* LaNi2Ru3 (11-21) (P6/mmm): r²SCAN E_vac − EF 3.93 eV
* ReAl2 (0 0 1) (I4/mmm): r²SCAN E_vac − EF 3.42 eV
* Ni3IrN (3 1 0) (Pm-3m): r²SCAN E_vac − EF 4.95 eV
* Ni2CuSi (1 1 4) (I4/mmm), treated as non-magnetic: r²SCAN E_vac − EF 4.79 eV